DFT results

Q: What does Boltzmann equation in the hybrid HSE06 give for Zn5In2S8 (space group P2) (temperature: 300)?
A: The κl,avg (HSE06, T = 300 K) is 9.51 W/m·K, the LTC in the most thermally resistive direction at room temperature from the phonon Boltzmann equation at the HSE06 level is 8.03 W/m·K, the κph anisotropy ratio (max/min, 300 K, HSE06-BTE) is 1.33, the mean relative phonon linewidth at room temperature (BTE, HSE06) is 1.58 % and the coherence (tunnelling) conductivity normalised to total κL at room temperature (HSE06 + BTE) is 1.32 %.